DFT results

Within HSE06 hybrid DFT, BeAc$_2$BaS$_5$ [I4/mcm] is found to have a theoretical band gap of 3.15 eV.
Within r2SCAN+rVV10, GdKCs$_2$Cl$_6$ [Fm-3m] is found to have a zz component of the Cs electric-field-gradient tensor in its principal axis system of 0.00 ×10²¹ V/m², a zz component of the K electric-field-gradient tensor in its principal axis system of 0.00 ×10²¹ V/m², a zz component of the Gd electric-field-gradient tensor in its principal axis system of 0.00 ×10²¹ V/m², a zz component of the Cl electric-field-gradient tensor in its principal axis system of 1.61 ×10²¹ V/m², an EFG asymmetry parameter η at the Cl site of 0.00 and a magnitude of the Cl quadrupole coupling constant of 3.18 MHz.
MoY$_2$C$_2$ [P4$_2$/mnm] was studied in r2SCAN meta-GGA, where its interband ε$_2$ at 3 eV equals 10 and its interband ε$_2$ at 5 eV equals 8.6.
Within r2SCAN meta-GGA, BaCoSi2 [R-3m] is found to have a density of states at the Fermi level of 0.41 per eV per atom.
Within r2SCAN+rVV10 shifted to the HSE06 gap, Tl$_2$Rb$_2$GeO$_4$ [P2$_1$/m] is found to have a refractive index at 589 nm at 24° to the c axis of 2.28, a refractive index n$_b$ at 589 nm of 2.30 and an index of refraction at 589 nm along a principal axis tilted 16° from a of 2.45.
Within r2SCAN meta-GGA, Al$_4$NiLaGe$_2$ [R-3m] is found to have an unscreened free-electron (Drude) plasma energy of 3.20 eV, a smallest eigenvalue of the unscreened plasma frequency tensor of 2.40 eV, a lowest volume plasmon energy E$_p$ of 14.99 eV, a solar absorptance α$_s$ (opaque) of 51 %, a visible light transmittance of a 10 nm film of 22 % and an energy width ΔE of the hyperbolic window of 0.00 eV.
Within r2SCAN+rVV10 shifted to the HSE06 gap, Sm$_2$Te$_2$S [Cmcm] (remark: 4f levels left out) is found to have a theoretical absorption onset relative to the band gap of 1.27 eV, an optical absorption edge at 10 μm⁻¹ (direct transitions only) of 2.15 eV, a coefficient of direct absorption for 589 nm light of 9.0 per μm and a limiting efficiency of a 0.5-micrometre-thick solar cell based on the direct absorption spectrum of 6.6 %.
SrSb$_2$F$_{12}$ [P-1] was studied in r2SCAN+rVV10, where its electron effective mass m$_e$* at 2° to [10−1] equals 0.76 m0, its electron effective mass m$_e$* at 29° to [111] equals 0.77 m0 and its electron effective mass m$_e$* at 21° to [1−10] equals 0.79 m0.